Formula & Space group & Functional & Bulk modulus B0 [GPa] \\
\hline
ordered Ca2Sn0.5Ge0.5 & P21/m, No. 11 & r2SCAN & 35 \\
BPt2 & Pnnm, No. 58 & r2SCAN & 241 \\
Lu6Ni3Zn2 & I4/mmm & r2SCAN & 83 \\
In5Li3O9 & Cm, No. 8 & r2SCAN & 114 \\